According to DFT-r2SCAN, SrZr₃CS₅ in Cmc2₁ has a density of 4.20 g/cm³, an energy above competing phases of 146 meV/atom and a cohesive energy of 5.80 eV/atom.
According to r2SCAN+rVV10, ordered YSb₀.₇₅As₀.₂₅ in Pm3̄m has a density of 5.83 g/cm³, an energy above competing phases of 43 meV/atom, a cohesive energy of 5.07 eV/atom and a states at Fermi level of 0.09 per eV per atom.
At the r2SCAN+U level, SrMnGa₂O₆ in C2/c shows a density of 5.15 g/cm³ and an energy above competing phases of 17 meV/atom.
According to r2SCAN+U, Mo19O49 in P1 has a density of 3.60 g/cm³.
At the r2SCAN+rVV10 level, Nb₄P₃N in P6₃/mmc shows a density of 6.78 g/cm³, an energy above competing phases of 88 meV/atom, a cohesive energy of 6.42 eV/atom and a states at Fermi level of 0.28 per eV per atom.
According to r2SCAN+rVV10, NiHf₂GeTe₅ in P3̄m1 has a density of 7.74 g/cm³ and a states at Fermi level of 0.30 per eV per atom.
At the DFT-r2SCAN level, Ti₃RuGa₂Ge₃ in Pmmm shows a density of 6.87 g/cm³, an energy above competing phases of 260 meV/atom, a cohesive energy of 4.52 eV/atom and a states at Fermi level of 0.57 per eV per atom.
At the r2SCAN+U level, Li5Fe3O8 in C2 shows a density of 3.98 g/cm³ and an energy above competing phases of 16 meV/atom.
At the r2SCAN+rVV10 level, Co₃Bi in P3̄ shows a density of 9.50 g/cm³, an energy above competing phases of 67 meV/atom, a cohesive energy of 4.31 eV/atom and a states at Fermi level of 0.56 per eV per atom.
According to r2SCAN+rVV10, ZrTiWS₇ in P1 has a density of 4.56 g/cm³, an energy above competing phases of 40 meV/atom, a cohesive energy of 5.35 eV/atom and a states at Fermi level of 0.06 per eV per atom.
According to DFT-r2SCAN, HfGeO4 in I41/a has a density of 8.44 g/cm³, an energy above competing phases of -18 meV/atom and a cohesive energy of 6.43 eV/atom.
According to DFT-r2SCAN, LiCuS in P6₃/mmc has a density of 3.84 g/cm³, an energy above competing phases of 67 meV/atom and a cohesive energy of 3.60 eV/atom.
According to r2SCAN+rVV10, SrCoMoN₃ in Cc has a density of 5.35 g/cm³, an energy above competing phases of 96 meV/atom and a cohesive energy of 5.18 eV/atom.
According to DFT-r2SCAN, In2GeO2 in Cmcm has a density of 5.74 g/cm³, an energy above competing phases of 11 meV/atom and a cohesive energy of 4.10 eV/atom.
According to DFT-r2SCAN, Cs3ZnInSn3 in P21/m has a density of 4.38 g/cm³, an energy above competing phases of 9 meV/atom and a cohesive energy of 2.27 eV/atom.
According to r2SCAN+rVV10, H₂Si₂CO₃ in R3m has a density of 1.78 g/cm³, an energy above competing phases of 42 meV/atom and a cohesive energy of 5.62 eV/atom.